DFT results

Sr-Au-Sn compound Sr2AuSn3 [Fmmm] by DFT-r2SCAN => mean Bader atomic volume of strontium 21.5 Å³, mean Bader atomic volume of gold 34.0 Å³, mean Bader atomic volume of tin 35.8 Å³
CaFeNiGe2 [I-4m2] by DFT-r2SCAN => mean Bader atomic volume of calcium 13.3 Å³, mean Bader atomic volume of iron 13.9 Å³, mean Bader atomic volume of nickel 15.0 Å³, mean Bader atomic volume of germanium 21.0 Å³
CaPd15Bi4 [P4/mmm] by DFT-r2SCAN => mean Bader atomic volume of calcium 11.5 Å³, mean Bader atomic volume of palladium 17.2 Å³, mean Bader atomic volume of bismuth 18.7 Å³
Sc-Co-Cu compound Sc2CoCu [Fm-3m] by DFT-r2SCAN => mean Bader atomic volume of scandium 11.2 Å³, mean Bader atomic volume of cobalt 21.9 Å³, mean Bader atomic volume of copper 21.0 Å³
Ta-Ru-Pt compound TaRuPt2 [P4/mmm] by DFT-r2SCAN => mean Bader atomic volume of tantalum 11.9 Å³, mean Bader atomic volume of ruthenium 14.7 Å³, mean Bader atomic volume of platinum 16.9 Å³
barium chromium titanium oxide Ba2CrTiO6 [I4/mmm] by r²SCAN+U => mean Bader atomic volume of barium 19.8 Å³, mean Bader atomic volume of chromium 7.0 Å³, mean Bader atomic volume of titanium 7.0 Å³, mean Bader atomic volume of oxygen 11.8 Å³
C11H19Cl4N3O2Sn [P-1] by r²SCAN+rVV10 => mean Bader atomic volume of nitrogen 12.1 Å³, mean Bader atomic volume of hydrogen 6.1 Å³, mean Bader atomic volume of tin 11.9 Å³, mean Bader atomic volume of carbon 8.7 Å³, mean Bader atomic volume of oxygen 16.5 Å³, mean Bader atomic volume of chlorine 32.7 Å³
C15H10BrFO [P-1] by r²SCAN+rVV10 => mean Bader atomic volume of carbon 10.4 Å³, mean Bader atomic volume of hydrogen 5.9 Å³, mean Bader atomic volume of oxygen 18.0 Å³, mean Bader atomic volume of bromine 35.6 Å³, mean Bader atomic volume of fluorine 16.8 Å³
NiPtTe2 [R3m] by r²SCAN+rVV10 => mean Bader atomic volume of nickel 12.1 Å³, mean Bader atomic volume of platinum 20.0 Å³, mean Bader atomic volume of tellurium 26.7 Å³
bismuth copper vanadium oxide BiCu2VO6 [P-1] by r²SCAN+U => mean Bader atomic volume of bismuth 19.8 Å³, mean Bader atomic volume of copper 10.0 Å³, mean Bader atomic volume of vanadium 7.5 Å³, mean Bader atomic volume of oxygen 13.4 Å³
ZnNiP4O12 [C2/c] by r²SCAN+U => mean Bader atomic volume of zinc 8.7 Å³, mean Bader atomic volume of nickel 8.7 Å³, mean Bader atomic volume of phosphorus 2.8 Å³, mean Bader atomic volume of oxygen 15.1 Å³
scandium ruthenium hydride ScRuH3 [Cmc21] by DFT-r2SCAN => mean Bader atomic volume of scandium 9.8 Å³, mean Bader atomic volume of ruthenium 18.1 Å³, mean Bader atomic volume of hydrogen 5.1 Å³